compound, symmetry, system, method, remark, result
orthorhombic MoWN2(100), "Imm2, #44", 4.3 Å thick layer, PBEsol, -, calculated energy band gap 0.0 eV
α-cristobalite-like CO2, P41212, "(100) surface, 6.0 Å film", PBE, -, ionisation energy 8.6 eV
FeCo2Ni, P4/mmm, "(110) surface, 3.5 Å film", vdW-DF-cx, -, DOS within ~0.2 eV of EF 1.367 states/eV per atom; spin polarization ratio near the Fermi energy -70.37 %; largest single-site spin moment (m_max) 2.882 μ_B
monoclinic Sn2Ti2S5Te3, "Pm, #6", "Cl dopant on a S site (site 4 of 5), 10% Cl substitution", PBE+D3(BJ), -, DOS within ~0.4 eV of EF 0.369 states/eV per atom
rhombohedral SnPbI6, "R3, #146", "two-dimensional crystal, thickness 1 layer", r²SCAN+rVV10, doubtful: it includes the strain energy of another functional's geometry, ΔEf -0.7 eV per atom
B27 titanium monosilicide(010), -, 5.5 Å thick layer, PBE, -, DOS within ~0.2 eV of EF 0.606 states/eV per atom
TiSiO4, P321, "N substituting for O (next to 1 Si and 1 Ti), 4.17% N", PBEsol, -, a-axis lattice constant 5.271 Å; c 9.348 Å; average bond length at the dopant site (2 nearest neighbors) 1.791 Å; relative change in volume per atom 0.389 %
rock-salt yttrium monoantimonide(110), "Fm-3m, #225", 8.7 Å thick layer, PBEsol, -, average distance from each atom to its closest neighbor 3.000 Å; z_max − z_min of the slab's atomic positions 6.838 Å; min. internuclear distance 2.943 Å
monoclinic BiSbS3, "P21/m, #11", "two-dimensional crystal, 3L", HSE06@PBE, -, calculated Eg^dir 1.069 eV
LaSbTe, -, "slab cut parallel to the (100) plane, thickness ≈ 9 Å, indices referred to the ordered cell", r2SCAN, -, ionisation energy 4.5 eV
rhombohedral Al3CuHf2, "R-3m, #166", -, PBE, -, DOS within ~0.4 eV of EF 0.681 states/eV per atom
rhombohedral Bi2Te2S, "R3m, #160", "two-dimensional crystal, thickness 1 layer", PBE+D3(BJ), doubtful, E_vac − E_CBM 4.1 eV
Bi2Sb2Se3Te3, -, "Cl dopant on a Te site (site 2 of 3) in a sheet, sublattice concentration 1/6", PBE, doubtful: it includes the strain energy of another functional's geometry, substitution energy E_sub -0.5 eV
trigonal GeSi4C5, "P3m1, #156", "neutral C vacancy (site 1 of 5), simulation box of 40 atoms", PBEsol, -, calculated width of the largest electronic gap close to EF 0.515 eV; calculated energy of the lowest unoccupied state relative to the highest occupied state 0.103 eV
L10 FeNi(101), -, 6.2 Å thick layer, r²SCAN+rVV10, -, DOS within ~0.2 eV of EF 0.805 states/eV per atom; spin polarization ratio near the Fermi energy -63.80 %; largest single-site spin moment (m_max) 3.091 μ_B
TaNbN2, P-6m2, "(11-20) surface, 4.4 Å film", PBE, -, DOS within ~0.2 eV of EF 0.914 states/eV per atom
Ge2Si, P3m1, "neutral Ge vacancy (next to 1 Ge and 3 Si), 24-atom cell", GFN1-xTB (tight binding), -, calculated energy of the lowest unoccupied state relative to the highest occupied state 0.000 eV
tetragonal dinickel boride (Ni2B), "I4/mcm, #140", "(101) slab, 4.8 Å thick layer", vdW-DF-cx, doubtful, DOS within ~0.2 eV of EF 0.511 states/eV per atom
orthorhombic FePI, "Pmn21, #31", "Ge dopant on a P site, sublattice concentration 1/8", PBEsol, -, a-axis lattice constant 3.521 Å; lattice parameter b 5.121 Å; c 5.861 Å; average bond length at the dopant site (3 nearest neighbors) 2.412 Å; relative change in volume per atom 1.390 %
trigonal Si2CGe(11-20), "P3m1, #156", 8.6 Å thick layer, LDA, -, DOS within ~0.2 eV of EF 0.192 states/eV per atom
TaMoS2Se2, P3m1, "Sb substituting for Se (next to 3 Mo), 1 in 8", SCAN, doubtful, DOS within ~0.4 eV of EF 0.506 states/eV per atom
InAl3As4, Cm, -, PBEsol, -, a-axis lattice constant 13.55 Å; lattice parameter b 4.087 Å; c 7.076 Å; conventional unit cell angle β 100.0 deg
cubic Zn4TeSe3, "P-43m, #215", "neutral antisite Zn on the Se sublattice, simulation box of 32 atoms", HSE06@PBE, -, calculated width of the largest electronic gap close to EF 1.665 eV; calculated energy of the lowest unoccupied state relative to the highest occupied state 1.665 eV
orthorhombic AlGaMn2, "Pmmm, #47", -, PBE, -, lowest zone-center optical phonon frequency (negative if imaginary) 146.3 cm-1